Computed values

According to TASK, oxygen-vacancy–nitrogen complex near the interface of an amorphous Al<sub>2</sub>O<sub>3</sub> film on amorphous InGaZn<sub>4</sub>O<sub>7</sub> (0.2 Å into the amorphous Al2O3 from interface 1) (remark: one site in one model; the glass itself may hold the carrier; includes a wider rearrangement of the stack; the same calculation in HSE06 missed its lab check) has a Fermi level above the amorphous InGaZn<sub>4</sub>O<sub>7</sub> VBM at which charge states +2 and +1 have equal formation energy of 0.28 eV.